Within HSE06 + a hydrogenic model with r2SCAN's band mass, the I_Te defect in monoclinic BiSbTe3 [#10] (ordered alloy, 2n site with mixed 1 Sb / 2 Bi coordination, mean neighbour distance 3.04 Å) (remark: an unsure finite-size correction; spin-orbit coupling matters here, and is left out; this method missed its lab check) is found to have a (+/0) defect level above the top of the valence band of 0.63 eV and a (+/0) defect level below the bottom of the conduction band of 0.00 eV.

Ru(acac)2(CO)2 adsorbed on Ru(10-15) precovered with 8.9 H per nm² (1.69 nm² cell, acac: acetylacetonate) was studied in rev-vdW-DF2, where its longest Ru–C bond in the adsorbed species equals 2.24 Å.